PET-OMat-S (machine-learned potential) run on Au₂GeTe₄Zn [No. 82] finished: second-order elastic constant C44 = 24.02 GPa, maximum zone-centre vibrational frequency of the computational cell = 190.7 1/cm, ν (Hill average) = 0.325, longitudinal wave velocity of the polycrystalline aggregate = 3.118 km/s, transverse sound velocity v_t of the polycrystalline aggregate = 1.586 km/s, elastic Debye temperature θ_D = 168.5 K
MACE-MPA-0 (machine-learned potential) run on Ca₃OSn₂Sr₃ [No. 164], 2/2 SL finished: second-order elastic constant C44 = 15.49 GPa, ν (Hill average) = 0.227, longitudinal wave velocity of the polycrystalline aggregate = 3.888 km/s, transverse sound velocity v_t of the polycrystalline aggregate = 2.309 km/s, elastic Debye temperature θ_D = 247.2 K
PET-OMat-S (machine-learned potential) run on NbMoN [P4/nmm] finished: second-order elastic constant C44 = 111.3 GPa, maximum zone-centre vibrational frequency of the computational cell = 567.7 1/cm, ν (Hill average) = 0.284, longitudinal wave velocity of the polycrystalline aggregate = 7.263 km/s, transverse sound velocity v_t of the polycrystalline aggregate = 3.991 km/s, elastic Debye temperature θ_D = 568.3 K
PET-OMat-S (machine-learned potential) run on AlCu₃GaHf₂Ni [No. 156], 1/1 SL finished: second-order elastic constant C44 = 63.69 GPa, maximum zone-centre vibrational frequency of the computational cell = 322.1 1/cm, ν (Hill average) = 0.296, longitudinal wave velocity of the polycrystalline aggregate = 4.744 km/s, transverse sound velocity v_t of the polycrystalline aggregate = 2.554 km/s, elastic Debye temperature θ_D = 344.4 K
PET-MAD-S 1.6 (machine-learned potential) run on Sr2Ag2PBi [P3m1] finished: second-order elastic constant C44 = 25.71 GPa, ν (Hill average) = 0.245, longitudinal wave velocity of the polycrystalline aggregate = 3.542 km/s, transverse sound velocity v_t of the polycrystalline aggregate = 2.058 km/s, elastic Debye temperature θ_D = 227.2 K
MACE-MPA-0 (machine-learned potential) run on AgIn₂Ni [No. 187] finished: second-order elastic constant C44 = 14.61 GPa, maximum zone-centre vibrational frequency of the computational cell = 185.6 1/cm, ν (Hill average) = 0.443, longitudinal wave velocity of the polycrystalline aggregate = 2.977 km/s, transverse sound velocity v_t of the polycrystalline aggregate = 0.953 km/s, elastic Debye temperature θ_D = 121.2 K
PET-OMat-S (machine-learned potential) run on Fe₂NiPt₃ [No. 123] finished: second-order elastic constant C44 = 104.1 GPa, ν (Hill average) = 0.289, longitudinal wave velocity of the polycrystalline aggregate = 4.324 km/s, transverse sound velocity v_t of the polycrystalline aggregate = 2.356 km/s, elastic Debye temperature θ_D = 326.5 K
PET-OMat-S (machine-learned potential) run on FeP₂W [No. 194] finished: second-order elastic constant C44 = 170.8 GPa, ν (Hill average) = 0.285, longitudinal wave velocity of the polycrystalline aggregate = 5.665 km/s, transverse sound velocity v_t of the polycrystalline aggregate = 3.104 km/s, elastic Debye temperature θ_D = 435.3 K
SevenNet-0 (machine-learned potential) run on Sc4CoZnGa2 [R-3m] finished: second-order elastic constant C44 = 17.32 GPa, ν (Hill average) = 0.393, longitudinal wave velocity of the polycrystalline aggregate = 4.636 km/s, transverse sound velocity v_t of the polycrystalline aggregate = 1.950 km/s, elastic Debye temperature θ_D = 251.0 K
PET-OMat-S (machine-learned potential) run on GaPuSn [No. 191], 1/1 SL finished: second-order elastic constant C44 = 39.10 GPa, ν (Hill average) = 0.364
MACE-MPA-0 (machine-learned potential) run on CuRh₄ [No. 139] finished: second-order elastic constant C44 = 139.7 GPa, maximum zone-centre vibrational frequency of the computational cell = 215.0 1/cm, ν (Hill average) = 0.297, longitudinal wave velocity of the polycrystalline aggregate = 5.592 km/s, transverse sound velocity v_t of the polycrystalline aggregate = 3.004 km/s, elastic Debye temperature θ_D = 417.0 K
WC run on NiAs-type BaO [P63/mmc] finished: second-order elastic constant C44 = 28.42 GPa, ν (Hill average) = 0.316, longitudinal wave velocity of the polycrystalline aggregate = 4.417 km/s, transverse sound velocity v_t of the polycrystalline aggregate = 2.290 km/s, elastic Debye temperature θ_D = 281.3 K; vs measured: BaO (rock salt, Fm-3m): Poisson's ratio 0.297 (298 K, adiabatic, Hill average of single-crystal constants, ultrasonic pulse), longitudinal speed of sound 4.528 km/s (296 K, adiabatic, Hill average of single-crystal constants, ultrasonic pulse), transverse speed of sound 2.43 km/s (298 K, adiabatic, Hill average of single-crystal constants, ultrasonic pulse), Debye temperature 370 K (calorimetric, from very high temperature heat capacity)
EAM (force field) run on MoPt₂ [No. 139] finished: second-order elastic constant C44 = 70.92 GPa, ν (Hill average) = 0.406, longitudinal wave velocity of the polycrystalline aggregate = 3.929 km/s, transverse sound velocity v_t of the polycrystalline aggregate = 1.566 km/s, elastic Debye temperature θ_D = 212.7 K
PET-OMat-S (machine-learned potential) run on AsS₂SbSc₄ [No. 166], 1/1 SL finished: second-order elastic constant C44 = 65.49 GPa, ν (Hill average) = 0.249, longitudinal wave velocity of the polycrystalline aggregate = 5.728 km/s, transverse sound velocity v_t of the polycrystalline aggregate = 3.312 km/s, elastic Debye temperature θ_D = 401.3 K
PET-OMat-S (machine-learned potential) run on ScInTe2 [R3m] finished: second-order elastic constant C44 = 20.07 GPa, ν (Hill average) = 0.258, longitudinal wave velocity of the polycrystalline aggregate = 3.173 km/s, transverse sound velocity v_t of the polycrystalline aggregate = 1.813 km/s, elastic Debye temperature θ_D = 190.2 K
PET-OMat-S (machine-learned potential) run on AlHfInTi [No. 99] finished: second-order elastic constant C44 = 74.05 GPa, ν (Hill average) = 0.270, longitudinal wave velocity of the polycrystalline aggregate = 4.614 km/s, transverse sound velocity v_t of the polycrystalline aggregate = 2.590 km/s, elastic Debye temperature θ_D = 321.5 K
SevenNet-l3i5 (machine-learned potential) run on Bi₂OYb₄ [No. 139] finished: second-order elastic constant C44 = 15.55 GPa, maximum zone-centre vibrational frequency of the computational cell = 287.0 1/cm, ν (Hill average) = 0.309, longitudinal wave velocity of the polycrystalline aggregate = 2.836 km/s, transverse sound velocity v_t of the polycrystalline aggregate = 1.491 km/s, elastic Debye temperature θ_D = 168.4 K
MACE-MPA-0 (machine-learned potential) run on dysprosium(III) hydride (DyH₃) [No. 194] finished: second-order elastic constant C44 = 45.71 GPa, maximum zone-centre vibrational frequency of the computational cell = 1364 1/cm, ν (Hill average) = 0.216, longitudinal wave velocity of the polycrystalline aggregate = 5.069 km/s, transverse sound velocity v_t of the polycrystalline aggregate = 3.050 km/s, elastic Debye temperature θ_D = 474.4 K
PET-MAD-S 1.6 (machine-learned potential) run on Hf4InGaC2 [R-3m], 1 + 1 superlattice finished: second-order elastic constant C44 = 73.35 GPa, ν (Hill average) = 0.199, longitudinal wave velocity of the polycrystalline aggregate = 4.630 km/s, transverse sound velocity v_t of the polycrystalline aggregate = 2.840 km/s, elastic Debye temperature θ_D = 364.4 K
MACE-MPA-0 (machine-learned potential) run on Al₂Cu₄NbTi [No. 123], 1/1 SL finished: second-order elastic constant C44 = 99.02 GPa, ν (Hill average) = 0.318, longitudinal wave velocity of the polycrystalline aggregate = 5.627 km/s, transverse sound velocity v_t of the polycrystalline aggregate = 2.906 km/s, elastic Debye temperature θ_D = 404.1 K
MACE-MPA-0 (machine-learned potential) run on Cr₂IrNb₄Rh [No. 123], 1/1 SL finished: second-order elastic constant C44 = 47.93 GPa, ν (Hill average) = 0.398, longitudinal wave velocity of the polycrystalline aggregate = 5.349 km/s, transverse sound velocity v_t of the polycrystalline aggregate = 2.203 km/s, elastic Debye temperature θ_D = 297.2 K
PET-OMat-S (machine-learned potential) run on CrMgN₂ [No. 194] finished: second-order elastic constant C44 = 175.5 GPa, maximum zone-centre vibrational frequency of the computational cell = 771.2 1/cm, ν (Hill average) = 0.194, longitudinal wave velocity of the polycrystalline aggregate = 9.846 km/s, transverse sound velocity v_t of the polycrystalline aggregate = 6.066 km/s, elastic Debye temperature θ_D = 971.7 K
SevenNet-l3i5 (machine-learned potential) run on Co₄Nb₃Ta [No. 107] (remark: doubtful: it relaxed to a cell whose proportions differ from the given one's by over 8%) finished: second-order elastic constant C44 = 33.15 GPa, maximum zone-centre vibrational frequency of the computational cell = 241.7 1/cm, ν (Hill average) = 0.413, longitudinal wave velocity of the polycrystalline aggregate = 5.700 km/s, transverse sound velocity v_t of the polycrystalline aggregate = 2.199 km/s, elastic Debye temperature θ_D = 307.2 K
PET-OMAD-S (machine-learned potential) run on Cu₂KNaTe₂ [No. 164] finished: second-order elastic constant C44 = 12.44 GPa, ν (Hill average) = 0.244, longitudinal wave velocity of the polycrystalline aggregate = 3.489 km/s, transverse sound velocity v_t of the polycrystalline aggregate = 2.031 km/s, elastic Debye temperature θ_D = 227.5 K